Within r2SCAN meta-GGA, a Pt substitutional on Ba in tetragonal BaTiO₃ (remark: the perfect host is probably unstable at 0 K) is found to have a Bader charge of the Pt atom (defect charge +6) of 1.76 e, a Bader charge of the Pt atom (defect charge +5) of 1.65 e, a Bader charge of the Pt atom (defect charge +1) of 1.13 e and a Bader charge of the Pt atom (defect charge 0) of 0.80 e.